DFT results

Task: estimate the DFT (r2SCAN) result for ordered Sr2.5Ca1.5RuN4 (P1, no. 1).
Answer: average distance between Sr and its 4 nearest neighbours 2.610 Å